| Compound | Symmetry | System | Theory | Result |
|---|---|---|---|---|
| Pt₂InGaSi₂ | P2₁/m | 2/2 superlattice | r2SCAN-L | density of states within about 0.4 eV of the Fermi level 0.327 states/eV per atom |
| USbAsO₆ | C2/m | 2/2 superlattice | r2SCAN+D3(BJ) | volume 14.3 Å³ per atom |
| HfTiV₄Mo₂N₄ | Pmm2 | 1/1 superlattice | r2SCAN meta-GGA | volume 11.6 Å³ per atom |
| SnGeTe₂ | - | 2D sheet, two monolayers in the same orientation, tin above tellurium | r2SCAN+rVV10 | lattice constant a 4.121 Å; mean distance to the nearest neighbour 2.850 Å; height between the outermost atoms 15.00 Å; spacing of the two layers' centres 9.539 Å |
| GeSeS | P2₁/c | 2/2 superlattice | rev-vdW-DF2 | hole mass (harmonic mean over directions) 0.453 m_e |
| NiSiGe | P4/nmm | 1/1 superlattice | HSE06 hybrid DFT | density of states within about 0.4 eV of the Fermi level 0.254 states/eV per atom |
| PtAuNiGa | P4/nmm | 1/1 superlattice | DFT (PBEsol) | density of states within about 0.4 eV of the Fermi level 0.661 states/eV per atom; shear modulus (Hill average) 50.10 GPa; Young's modulus (Hill average) 138.5 GPa; Poisson's ratio (Hill average) 0.382; longitudinal speed of sound in a polycrystal 4.137 km/s; transverse speed of sound in a polycrystal 1.807 km/s |
| MgTaPtAu | P4/mmm | 2/2 superlattice | OFR2 | energy of formation -0.50 eV per atom |